Formula; Space group; System; Functional; Remark; γ_surf [J m⁻²]
NbMo2; P-3m1; (10-10) face, slab thickness = 7.9 Å; AM05; doubtful: the cells may differ in a second way, such as a distortion that only some of them made, so their differences needn't come from the stated change; 2.78
LiMg2Ga; Fm-3m; (110) face, slab thickness = 4.6 Å; DFT (LDA); -; 0.71